Ta4N5 in I4/m, Hf_i / optB86b-vdW on r2SCAN geometries (remark: not checked against measurements; it pushes an atom of Ta off its site) / dissolution energy of Hf, referenced to bulk Hf -0.95 eV
Ni3Al in Pm-3m, one S atom captured by the Ni monovacancy, S coordination: 8 Ni + 4 Al, incl. E_f(V_Ni) vs. elemental Ni, S source: H2S, H2 released / r2SCAN (remark: not checked against measurements; run without spin, though r2SCAN would give the crystal moments) / solution energy E_sol excluding zero-point energy 0.55 eV / zero-point-corrected energy of solution ΔE_sol 0.44 eV